Simulation summary

- ZnTe (F-43m): PBE+D3 hole effective mass m_h* harmonically averaged over directions 0.188 m_0; vs lab value: hole mass 0.65 m_e (zincblende)
- diamond (carbon), -1.6% (001) biaxial strain: WC hole effective mass m_h* harmonically averaged over directions 0.338 m_0, ΔE vs. the undeformed cell 10.60 meV per atom, average of the two in-plane principal stresses (tension taken as positive) -19.05 GPa; vs lab value: C (diamond, Fd-3m): hole mass 1.1 m_e (single crystal, 1e+16 carriers per cm³, 300 K, type IIb, p-type, optical)